Task: estimate the r2SCAN meta-GGA result for Mo_i in amorphous Hf$_2$Si$_2$O$_5$N$_2$ (q = +1, ensemble mean over amorphous models, lowest-energy site in each) (remark: this method missed its lab check; a learned potential made the glass).
Answer: nearest-neighbour distance from Mo 2.06 angstrom

Q: What does r2SCAN meta-GGA give for an extra Mo atom in amorphous MgAl2O4 (charge 0, mean over cells' lowest sites) (remark: this method missed its lab check; a learned potential made the glass)?
A: The nearest-neighbour distance from Mo is 2.08 angstrom.